Simulation summary

hydroxylated α-cristobalite SiO₂(101) (single silanols, 4.9 OH/nm²), reaction O-Al(acac)2* + H2O + H2O → O-Al(OH)(acac)* + Hacac + H2O (co-reactant's ligand exchange; following O-H* + Al(acac)3 → O-Al(acac)2* + Hacac; the grafted Al is bonded to one O of the surface), lateral cell size 1.63 nm²; HSE06-D3(BJ)//r2SCAN+rVV10 (remark: r2SCAN+rVV10 missed its lab check on barriers; no saddle was found); activation energy from the adsorbed state 1.79 eV; overall activation energy (maximum energy increase from any state to any later state, including desorption) 1.79 eV